Simulation summary

r2SCAN+rVV10 shifted to the HSE06 gap run on K₂SBr₆ (space group #225) finished: 589 nm absorption coefficient due to k-conserving transitions = 0.00 per μm, photovoltaic efficiency limit of a 0.5 μm film from direct optical transitions = 13.3 %
DFT (r2SCAN) run on Ca₂Pt₂Sn (space group #71) finished: small-sphere absorption in water over the 400–700 nm range = 24 μm²/μm³, small-sphere absorption in water over the 700–1350 nm range = 6.6 μm²/μm³
DFT (r2SCAN) run on LaPd8Al4 (space group I4/mmm) finished: average partial charge on lanthanum by Bader partitioning = 1.62 e, average partial charge on palladium by Bader partitioning = -1.04 e, average partial charge on aluminum by Bader partitioning = 1.67 e
r2SCAN+rVV10 shifted to the HSE06 gap run on CsH (space group Cmcm) finished: a-axis refractive index at 589 nm = 1.85, refractive index n_b at 589 nm = 1.86, refractive index n_c at 589 nm = 1.84 [observed: CsH (Fm-3m): refractive index 1.28 (at 589 nm)]
r2SCAN+rVV10 run on C₂₀H₂₀Cu₅N₆O₁₄ (space group #2) finished: theoretical direct gap E_g^dir = 1.51 eV
DFT (r2SCAN) run on Y₄GaSi₃ (space group #25) finished: EFG V_zz (Ga) = -4.62 ×10²¹ V/m², electric field gradient asymmetry η at the gallium nucleus = 0.73, modulus of the gallium nuclear quadrupole coupling e²Qq/h = 19.1 MHz, highest NQR transition frequency for Ga = 10.4 MHz
r2SCAN+rVV10 run on SrBiSe₃ (space group #12) finished: modulus of the bismuth nuclear quadrupole coupling e²Qq/h = 308 MHz, highest NQR transition frequency for Bi = 51.1 MHz
DFT (r2SCAN) run on tetragonal Ruddlesden-Popper Sr₃Hf₂O₇ finished: density of states effective mass for electrons = 0.99 m_e, 300 K effective density of conduction-band states N_C = 2.5e+19 cm⁻³, energy separation between the two lowest conduction bands = 0.19 eV, m_h = 1.9 m_e, valence-band density-of-states effective mass = 3.2 m_e, valence-band effective DOS at 300 K = 1.4e+20 cm⁻³
DFT (r2SCAN) run on YMgCuIn (space group #216) finished: ħω_p (intraband, unscreened) = 5.27 eV, lowest plasmon frequency = 12.16 eV, α_s (opaque sample) = 43 %, light transmittance τ_v of a 10 nm layer = 29 %, average interband ε₂ between 800 and 2500 nm = 21
DFT (r2SCAN) run on KLiYF5 (space group P21/c) finished: K 3p PDOS per atom integrated over occupied states = 6.0, mean energy of the filled potassium 3p states measured from the valence band edge = -9.12 eV, Y 4d PDOS per atom integrated over occupied states = 1.0, mean energy of the filled yttrium 4d states measured from the valence band edge = -1.89 eV, F 2p PDOS per atom integrated over occupied states = 5.7, mean energy of the filled fluorine 2p states measured from the valence band edge = -1.08 eV
r2SCAN shifted to the HSE06 gap run on double perovskite Ba₂ErNbO₆ (remark: 4f levels left out) finished: long-wavelength limit of the optical refractive index n_∞ = 2.06, ion-clamped dielectric constant = 4.23, real part of the complex refractive index at 589 nm = 2.11, V_d = 31, absorption threshold for vertical transitions at α = 1 μm⁻¹ = 4.72 eV, theoretical onset energy in excess of the band gap E_g = 0.23 eV
hybrid DFT (HSE06) run on C₃₂H₃₄ (space group #2) finished: theoretical direct gap E_g^dir = 4.82 eV, theoretical band gap with SOC = 4.82 eV
DFT (r2SCAN) run on Y₃Rh₄In (space group #123) (remark: metallic, and in good metals electrons carry most of the heat) finished: B/G = 2.95, longitudinal sound velocity v_L = 4.60 km/s, speed of sound (transverse waves) = 2.22 km/s, Debye sound velocity v_D = 2.50 km/s, Debye temp. = 279 K, minimum lattice thermal conductivity κ_min = 0.71 W/m-K
DFT (r2SCAN) run on MgGeO₃ ilmenite finished: average Bader volume of Mg = 4.6 Å3, average Bader volume of Ge = 6.2 Å3, average Bader volume of O = 12.6 Å3
hybrid DFT (HSE06) run on CuAu (space group #221) finished: theoretical band gap = 0.00 eV
DFT (r2SCAN) run on Fe₂C (space group #162) finished: R at λ = 450 nm = 50 %, R at λ = 550 nm = 49 %, R at λ = 633 nm = 53 %, R at λ = 650 nm = 53 %